formula; symmetry; case; theory; remark; result
gas-phase oxidative addition Pt(CH3)2(cod) + H2S → PtH(CH3)2(cod)(SH); -; cod: 1,5-cyclooctadiene; PBE0-D3(BJ)//ωB97X-D3(BJ); "the same calculation in ωB97M-V missed its lab check on transition metals' reaction enthalpies; the path may end in a higher isomer of the product"; ΔH_r(T = 298 K) 25.7 kJ/mol
α-Ga₂O₃ (R-3c) containing 1.3×10²¹ cm⁻³ substitutional In on Ga sites (3.12% site fraction); -; neutral dopants in a periodic supercell, undoped r2SCAN lattice parameters, without SOC; HSE06 on r2SCAN geometries; not checked against measurements; "zone-folding-corrected conduction-band group velocity relative to the undoped band's, at the Fermi level that one electron per dopant would give 1; unfolded conduction-band spectral weight at the Fermi level expected for one electron per dopant 99 %; relative In weight in conduction-band states at the one-electron-per-dopant filling level 2.7 %; conduction-band character from the original atom on the dopant site before substitution, at the one-electron-per-dopant Fermi level 1.6 %"
MgZnO2 (Pmc21) with Nb on 3.12% of the Zn sites (6.6×10²⁰ cm⁻³); -; ordered alloy, periodic array of neutral dopants, at the undoped r2SCAN lattice, no spin-orbit coupling; TASK on r2SCAN geometries; not checked against measurements; "calculated Nb d in-gap level position (majority spin, mean) relative to the valence band maximum 3.15 eV; calculated bottom edge of the Nb d level (majority spin) in the gap relative to the VBM 3.14 eV; calculated upper edge of the majority-spin Nb d in-gap level relative to the VBM 3.16 eV; occupancy of the majority-spin in-gap Nb d level 100 %; Nb contribution to the Nb d level within the band gap, majority-spin channel 81 %"
gas-phase metathesis of Ir(CH₂CHCH₂)(CO)₃ with SiH₃N(CH₃)₂ to form Ir(N(CH₃)₂)(CO)₃ and SiH₃CH₂CHCH₂; -; -; PW6B95-D3(BJ)//ωB97X-D3(BJ); "not checked against measurements; a far lower saddle may exist"; enthalpy of activation at 298 K (singlet pathway, from separated reactants) 112.4 kJ/mol
ScBr₃* dissociation into ScBr₂* + Br* on ScSi(010) (Sc/Si termination, c < a < b setting); -; -; optB88-vdW//rev-vdW-DF2; this method puts whole depositions too far uphill; surface reaction energy ΔE, each adsorbate in its own cell 0.53 eV
dangling bond on Si bonded to two C and one O, near the interface between SiO₂ and the underlying 3C-SiC(001); -; 0.8 Å into the 3C-SiC from interface 1, total charge 0, reaction: Si• + HF → Si-F + H; RPBE; "one path at one site in one model; the released atom ends up bonded, not free; not checked against measurements"; "energy of the reaction-path starting point relative to the neutral dangling bond and HF at infinite separation 0.14 eV; transition-state energy relative to the isolated neutral dangling bond and gas-phase HF 1.86 eV"
GaN(10-10), with one OH on each top Ga and one H on each top N, after adsorbing 1.0 HCl per nm²; -; removal of one surface atom as NH3(g), 0.99 nm² cell; HSE06//r2SCAN+rVV10; "not checked against measurements; a rebuilt layer, which a real surface needn't reach; an upper bound"; energy cost of removal at the easiest site found, with any ligands abstracted from the surface 0.33 eV
β-Si₃N₄(0001) terminated with 6.0 NH₂ and 6.0 NH groups per nm²; -; "reaction N-SiH(NMe2)2* + N → N-Si(NMe2)2* + NH (hydrogen abstraction by a radical; following N-H* + SiH(NMe2)3 → N-SiH(NMe2)2* + HNMe2; the grafted Si is bonded to one NH of the surface), computational cell spanning 1.50 nm^2"; rev-vdW-DF2//r2SCAN+rVV10; "not checked against measurements; no other adsorption site was searched"; E_ads before reaction (negative = bound) -0.16 eV
amorphous 1:4:1 indium-gallium-zinc oxide; -; "O atom (bonded to 1 In, 1 Ga and 1 Zn; 3.28 Å from the defect) at an O vacancy (charge +2; the missing O was bonded to 1 In and 2 Ga; nearest metals Ga at 2.6 Å, In at 2.6 Å, Ga at 2.8 Å, Ga at 3.0 Å and Ga at 3.2 Å)"; r²SCAN; "not checked against measurements; a learned potential made the glass; without the cell's charged background, about 0.2 eV higher per unit of positive charge; with the core hole its sign may differ"; "initial-state O 1s core-level shift (CLS) from the mean O binding energy in the defect-free film -0.36 eV; defect-induced initial-state shift in the O 1s binding energy of the same atom 0.26 eV"
tetragonal rutile tin(IV) oxide; -; point defect Ca_Sn, most favourable atomic arrangement for each defect charge; DD-r2SCAN; not checked against measurements; "acceptor level (0/−1) above E_v 1.55 eV; pressure coefficient of the (0/-1) charge transition level with respect to the valence band edge -2 meV/GPa; pressure coefficient of the (0/-1) transition level relative to the conduction band, as depth below the CBM 56 meV/GPa"
bare monoclinic HfO2(-111); -; N atom (bonded to 3 Si, and to Hf of the surface) of intact adsorbed trisilylamine, coverage 0.76 per nm²; HSE06 ΔSCF on r2SCAN+rVV10 geometries; "its lab check passed, but had no case like this; at best metastable, as a reacted form is lower"; N 1s binding energy (referenced to the vacuum level of the adsorbate-free surface, calibrated to one measured line) 403.30 eV
SiH₃CH₃(ads) → CH₃(ads) + SiH₃(ads) on TaSi₂(10-12) (Si termination, Ta precoverage 17.7 nm⁻²); -; periodic surface cell of 1.53 square nanometres; rev-vdW-DF2; "this method missed its lab check on clean surfaces' barriers; the layer has a lower arrangement that the search missed; the barrier may be too high, as the path starts above the reactants' lowest state; the clean surface's value is doubtful"; transition-state destabilization relative to the clean surface, both energies referenced to the gas (positive = less stable) -2.47 eV
the gas-phase ion-pair formation e⁻ + LaCl2(NiPr2) → LaCl2⁻ + NiPr2⁺ (rearranged) + e⁻; -; -; B2GP-PLYP-D3(BJ)//ωB97X-D3(BJ); not checked against measurements; thermochemical threshold at 0 K 7.20 eV
loss of H⁺ from the neutral complex [Ca(C₆H₆O₇)(H₂O)₅] to give [Ca(C₆H₅O₇)(H₂O)₅]⁻ in water; -; ligand, in any protonation state: citrate; PBE0-D3(BJ)/SMD//B3LYP-D4 with no outer waters and a literature proton hydration energy; "the same calculation in ωB97M-V/SMD missed its lab check; the method's mean absolute error on like measurements is 4.1 log units"; negative base-10 logarithm of the acid dissociation constant at 25 °C 8.6
In on Ta's site in amorphous Ta4N; -; mean over sites; r²SCAN; a learned potential made the glass; "q_Bader(In) -0.32 e; Bader atomic volume of In 19.5 Å^3; on-site magnetic moment of In 0 Bohr magnetons; NN distance around In 2.56 Å"
Rh (elemental rhodium); Fm-3m, cubic; cleavage along a (111) plane doped with Ag at Rh sites, Γ_Ag = 4.0 nm⁻² (1 per 4 primitive 2D cells), cell charge q = 0, cleaved between atomic planes spaced by 2.19 Å; RPBE on rescaled r2SCAN geometries; "not checked against measurements; may be of another magnetic state"; "change in the work of rigid separation from the pure host value, per silver atom -0.77 eV; maximum traction under rigid separation (estimated at the r2SCAN peak-traction opening) 25.7 GPa; relative change in cohesive strength vs. the pure crystal (estimated at the r2SCAN peak-stress separation) -13.6 %"
amorphous 2:3:1 indium-gallium-zinc oxide; -; O atom (bonded to 1 In, 2 Ga and 1 Zn at 1.85 to 2.22 Å), quenched, defect-free, sample ID 7; LAK on r2SCAN geometries; "such values missed their lab check; a learned potential made the glass"; NQCC C_Q for ¹⁷O 2.39 MHz
gaseous TaCl2(NH2); -; name: amidodichlorotantalum; binary-encounter-Bethe (BEB) theory on G0W0 levels//ωB97X-D3(BJ); "not checked against measurements; a ground state's spin is unsure; spin-contaminated"; "total ionization cross section at an incident electron energy of 50 eV 14.8 Å²; total ionization cross section at an incident electron energy of 70 eV 15.3 Å²; total ionization cross section at an incident electron energy of 100 eV 14.6 Å²; total ionization cross section at an incident electron energy of 200 eV 11.2 Å²; total ionization cross section at an incident electron energy of 500 eV 6.47 Å²; total ionization cross section at an incident electron energy of 1000 eV 3.89 Å²"
S-covered Cu(100) at a coverage of 3.9 S atoms/nm², starting from the clean surface; -; reaction 1/2 S2(g) → S(surface), in-plane supercell area: 1.01 nm2; rev-vdW-DF2//r2SCAN+rVV10; r2SCAN+rVV10 missed its lab check; "average reaction energy from zero to this coverage -2.53 eV; mean energy change of the reaction on going from 1.0 nm⁻² to this coverage -2.56 eV"
periclase (magnesium monoxide); -; point defect Li_Mg, charge +1, spin 1, about Cs symmetry, nucleus: O with 6 Mg at 2.06 to 2.13 Å, 2.95 Å from the atom with the most spin, mean of 2 alike; HSE; HSE06, which gave the structure, may spread the hole too far; "isotropic hyperfine parameter a for ¹⁷O -0.82 MHz; A_dip(¹⁷O) (A∥ = A_iso + 2A_dip) -3.00 MHz; e²qQ/h for ¹⁷O -0.79 MHz; EFG asymmetry parameter η 0.44; net spin within the atom's Voronoi cell 0.033 electrons; net s-electron spin within the atom's projector augmented-wave sphere 0.001 electrons"
an adatom of Ni on free-standing monolayer WS2 (2H) under 2% biaxial compression; -; -; r2SCAN+rVV10; -; favoured charge state q for E_F in the middle of the gap 0.00 e
parallel-aligned 2L GaS under interlayer sliding from AbbA-BccB to AbbA-CaaC stacking; -; biaxially strained by +4%, stacking written from the bottom layer up, anion sites capitalized; LDA; not checked against measurements; "fixed lattice constant (a = (1 + ε)a_monolayer at the applied strain ε) 3.674 Å; change in the electrostatic potential discontinuity, top-side minus bottom-side vacuum 10.8 mV; 2D switchable OOP polarization (half the absolute change in dipole moment per area) 0.048 pC/m; activation energy for interlayer sliding 18.07 meV per unit cell; activation energy per unit area for layer sliding 1.546 meV/Å^2; critical shear stress for interlayer sliding 376 MPa"
2H-aluminium nitride; -; O_N–C_N, charge -1, spin 1/2, about Cs symmetry, nucleus: N with 4 Al at 1.86 to 1.91 Å, 1.9 Å from the atom with the most spin, mean of 2 alike; HSE; this charge is never the stable one; "principal component of A(¹⁴N) with the smallest absolute value 26.2 MHz; intermediate-magnitude principal value of the ¹⁴N hyperfine tensor 26.4 MHz; principal ¹⁴N hyperfine coupling constant of largest magnitude 31.7 MHz; core contribution to A_iso(¹⁴N) -1.16 MHz"
Si-terminated C49-TiSi₂(021) surface with one Si atom of its top plane replaced by Ta; -; lattice constants in the order a < c < b; r2SCAN+rVV10 on rescaled rev-vdW-DF2 geometries; "the same calculation in rev-vdW-DF2 missed its lab check on pure metals; the real surface would probably be partly covered by its own adatoms; metastable, as the impurity lies lower away from the site"; "substitution energy of Ta for Si relative to bulk Ta and bulk Si 1.96 eV; seg. energy (ref. like site at depth 5.4 Å, negative favors this site) 0.57 eV"
amorphous In-Ga-Zn oxide (In:Ga:Zn = 4:1:1); -; "O atom (bonded to 2 In, 1 Ga and 1 Zn; 3.07 Å from the defect) at an O vacancy (charge +2; the missing O was bonded to 3 In; nearest metals In at 2.3 Å, In at 2.4 Å, In at 2.8 Å, In at 3.6 Å and In at 3.6 Å)"; r²SCAN; "not checked against measurements; a learned potential made the glass; includes a lasting rearrangement of the glass; without the cell's charged background, about 0.2 eV higher per unit of positive charge; with the core hole its sign may differ"; "initial-state O 1s core-level shift (CLS) from the mean O binding energy in the defect-free film 0.41 eV; defect-induced initial-state shift in the O 1s binding energy of the same atom 0.49 eV"
zinc-blende ZnSe; F-43m, cubic; point defect Ge_Zn, total magnetization (μB): 0 for q = +2, 1 for q = +1; DD-r2SCAN + one-dimensional multiphonon theory with HSE06 coupling; "other routes probably dominate; depends on where the coupling is taken; such values missed their lab check badly, and real capture can be far faster"; direct non-radiative multiphonon capture cross-section for holes at 300 K, defect initially in charge state +1 4.9e-23 cm²
amorphous 3:2:1 indium-gallium-zinc oxide; -; "O atom (bonded to 3 In and 1 Zn; 3.00 Å from the defect) at an O vacancy holding one H (charge -1; as H on metal; the missing O was bonded to 2 In, 1 Ga and 1 Zn; nearest metals Ga at 1.6 Å, In at 2.1 Å, In at 2.2 Å, Zn at 2.9 Å and Zn at 3.0 Å)"; HSE06 on r2SCAN geometries; "such values missed their lab check; a learned potential made the glass; it may ionize in a larger cell; metals trap two of the electrons, and in HSE06 such forms are almost never as stable as charge +1; the sign means little, as η is near 1"; NQCC C_Q for ¹⁷O 2.83 MHz
transition state for conversion of Nb(OH)₂F₃ and H₂O into Nb(OH)₃F₂ and HF by homogeneous vapor-phase protonolysis; -; along the singlet reaction coordinate; ωB97X-D3(BJ); -; "length of the Nb-F bond being cleaved 2.37 Å; breaking-bond Nb-F MBO 0.31; length of the H-O bond being cleaved 1.43 Å; breaking-bond H-O MBO 0.25; incipient Nb–O bond distance 2.03 Å; BO_Mayer(Nb–O) of the forming bond 0.75"
one-monolayer-thick NbOI₂ nanosheet adopting the NbOI₂ structure type; -; +2% along the halogen-bridged axis, metal-oxygen chain axis held at its value, relaxed from the polar configuration; HSE06 on r2SCAN+rVV10 geometries; not checked against measurements; calculated band-gap energy 1.75 eV
clean (10-10) surface of wurtzite ZnO; -; "C atom (in C5HF6O2; bonded to O and 2 C; one of 2 alike) of reacted hexafluoroacetylacetone (enol) (split into C5HF6O2 (on Zn) and H (on O)), adsorbed at an areal density of 0.75/nm²"; r2SCAN ΔSCF on r2SCAN+rVV10 geometries; "its lab check passed, but had no case like this; other products may be lower; less sure, as electrons probably drifted into a level that the hole pulls down"; C 1s binding energy (referenced to the vacuum level of the adsorbate-free surface, calibrated to one measured line) 292.46 eV
amorphous 2:1:1 indium-gallium-zinc oxide; -; "O atom (neighbours Zn at 1.93 Å (which has 3 O), In at 2.07 Å (4 O), In at 2.14 Å (6 O); 2.59 Å from the defect) at an O vacancy with one H 2.0 Å away (charge 0; as H on metal; the missing O was bonded to 1 In, 1 Ga and 1 Zn; the metals nearest to the vacant site are Ga at 1.7 Å, In at 2.3 Å, Zn at 2.6 Å, Zn at 2.9 Å and Ga at 3.4 Å)"; LAK on r2SCAN geometries; "a learned potential made the glass; this form is never the stable one in HSE06"; "s-channel spin population in the atom's projector augmented-wave sphere 0.003 electrons; p spin population ρ_p inside the atom's PAW sphere 0.058 electrons"
interstitial O in amorphous Ga-Zn oxide (Ga:Zn = 5:1); -; at a site where it rests at charge 0 as a peroxide ion, with O bonded to Ga at 1.92 Å, Ga at 2.02 Å, and O bonded to Zn at 1.99 Å, Ga at 2.05 Å; HISS; "a learned potential made the glass; not checked against measurements, and a related check on crystals missed; one site in one model"; "transition level (0/−2) below E_c 2.46 eV; transition level (0/−2) above E_v 1.98 eV"